{"compound": "GaZn₃Ni₃", "space_group": "R3̄m, #166", "method": "PBEsol+DMFT", "largest paramagnetic-state d-shell local moment at long times [Bohr magnetons]": 0.049, "maximum instantaneous local moment of a d shell [Bohr magnetons]": 0.908, "mass enhancement m*/m": 1.173}
{"compound": "MnPrGe", "space_group": "P4/nmm, #129", "system": "(100)-oriented surface, 8.0 Å thick film", "method": "PBEsol+DMFT", "largest paramagnetic-state d-shell local moment at long times [Bohr magnetons]": 2.240, "maximum instantaneous local moment of a d shell [Bohr magnetons]": 2.790}
{"compound": "double perovskite TiNiLa₂O₆", "system": "(010)-oriented surface, 8.3 Å thick film", "method": "PBEsol+DMFT", "largest paramagnetic-state d-shell local moment at long times [Bohr magnetons]": 1.856, "maximum instantaneous local moment of a d shell [Bohr magnetons]": 1.902}
{"compound": "Ni₂RhHf", "space_group": "P4/mmm, #123", "system": "Mn_Rh defect, 1 of 8 replaced", "method": "PBEsol+DMFT", "largest paramagnetic-state d-shell local moment at long times [Bohr magnetons]": 3.445, "maximum instantaneous local moment of a d shell [Bohr magnetons]": 3.622}
{"compound": "Pb₃SnIn₂Fe₆", "space_group": "Imm2, #44", "method": "PBEsol+DMFT", "remark": "not the ground state", "largest paramagnetic-state d-shell local moment at long times [Bohr magnetons]": 1.979, "maximum instantaneous local moment of a d shell [Bohr magnetons]": 2.416}
{"compound": "Pt₂MnZr", "space_group": "P4/mmm, #123", "system": "v_Pt (q = 0) defect, supercell of 32 atoms", "method": "PBEsol+DMFT", "largest paramagnetic-state d-shell local moment at long times [Bohr magnetons]": 3.281, "maximum instantaneous local moment of a d shell [Bohr magnetons]": 3.492}
{"compound": "Cr₃Cu₂SbS₈", "space_group": "R3̄m, #166", "system": "Fe_Cu defect, 1 of 4 replaced", "method": "PBEsol+DMFT", "largest paramagnetic-state d-shell local moment at long times [Bohr magnetons]": 2.977, "maximum instantaneous local moment of a d shell [Bohr magnetons]": 3.233}
{"compound": "MnIrSi2", "space_group": "C2/m", "method": "PBEsol+DMFT", "largest paramagnetic-state d-shell local moment at long times [Bohr magnetons]": 0.069, "maximum instantaneous local moment of a d shell [Bohr magnetons]": 1.738, "mass enhancement m*/m": 1.145}
{"compound": "Ni₃Pd₃FeMn₂", "space_group": "R32, #155", "method": "PBEsol+DMFT", "remark": "not the ground state", "largest paramagnetic-state d-shell local moment at long times [Bohr magnetons]": 3.789, "maximum instantaneous local moment of a d shell [Bohr magnetons]": 3.899}
{"compound": "V₂NbTa₂N₅", "space_group": "P3m1, #156", "method": "PBEsol+DMFT", "largest paramagnetic-state d-shell local moment at long times [Bohr magnetons]": 0.000, "maximum instantaneous local moment of a d shell [Bohr magnetons]": 1.683}
{"compound": "cubic NbBaO₃", "method": "PBEsol+DMFT", "largest paramagnetic-state d-shell local moment at long times [Bohr magnetons]": 0.194, "maximum instantaneous local moment of a d shell [Bohr magnetons]": 1.485}
{"compound": "Cu₂Ir₂S₅O", "space_group": "P1, #1", "method": "PBEsol+DMFT", "largest paramagnetic-state d-shell local moment at long times [Bohr magnetons]": 0.003, "maximum instantaneous local moment of a d shell [Bohr magnetons]": 0.309, "mass enhancement m*/m": 1.000}
{"compound": "TiK₂F₅", "space_group": "Immm, #71", "system": "(100)-oriented surface, 6.0 Å thick film", "method": "PBEsol+DMFT", "largest paramagnetic-state d-shell local moment at long times [Bohr magnetons]": 0.976, "maximum instantaneous local moment of a d shell [Bohr magnetons]": 1.201, "mass enhancement m*/m": 1.000}
{"compound": "Co₂Mn₃Ge₃", "space_group": "P6₃/mcm, #193", "method": "PBEsol+DMFT", "largest paramagnetic-state d-shell local moment at long times [Bohr magnetons]": 2.681, "maximum instantaneous local moment of a d shell [Bohr magnetons]": 3.069}
{"compound": "Mn₁₃Si₃", "space_group": "Pm3̄m, #221", "system": "vanadium replacing Mn (site 2 of 4), 1 of 26 replaced", "method": "PBEsol+DMFT", "largest paramagnetic-state d-shell local moment at long times [Bohr magnetons]": 2.482, "maximum instantaneous local moment of a d shell [Bohr magnetons]": 2.889}
{"compound": "Mn₂CuS₄", "space_group": "I4₁/amd, #141", "method": "PBEsol+DMFT", "largest paramagnetic-state d-shell local moment at long times [Bohr magnetons]": 3.337, "maximum instantaneous local moment of a d shell [Bohr magnetons]": 3.559}